Calculations on CH₃NH₂ on the (111) surface of platinum with rev-vdW-DF2 yield a nearest-neighbour N_ads–Pt_surf distance of 2.12 Å, a C–H bond distance in the adsorbate of 1.10 Å, a C–N bond distance in the adsorbate of 1.48 Å and a N–H bond distance in the adsorbate of 1.03 Å.